Calculated properties

| Crystal | Space group | Functional | Total magnetic moment per atom [Bohr magnetons per atom] |
|---|---|---|---|
| KNa2Cu3Bi2 | R-3m, #166 | r²SCAN | 0.00 |
| AgGeSbTe3 | P3m1, #156 | r2SCAN+rVV10 | 0.00 |
| Ac2BiI | R-3m, #166 | r²SCAN | 0.00 |
| NaGaTe2 | I-42d, #122 | r²SCAN | 0.00 |
| PtPb2 | I4/mcm | r²SCAN | 0.00 |
| BaAg2SnS4 | I222 | r²SCAN | 0.00 |
| MgIr2Si | Fm-3m, #225 | PBEsol | 0.00 |
| LaNiAs | P6_3/mmc, #194 | r²SCAN | 0.00 |